We ran r²SCAN+rVV10//rev-vdW-DF2 on the reaction N2* → 2 N* on Si-terminated tetragonal MoSi2(112) (remark: not checked against measurements; the surface itself rearranges) and found that its Δ$_r$E for separately adsorbed species is -1.93 eV.

We ran optB88-vdW//rev-vdW-DF2 on the formation of IrF$_5$* and SiCl$_3$F* from IrF$_6$* and SiCl$_3$* on the Si-terminated (011) facet of IrSi (unit cell with b < a < c) (remark: this method puts whole depositions too far uphill) and found that its Δ$_r$E for separately adsorbed species is -1.23 eV.